Calculated properties

[PET-MAD-S 1.6 (machine-learned potential)] phenacite-type germanium(IV) nitride: average volume per atom = 12.3 A^3/atom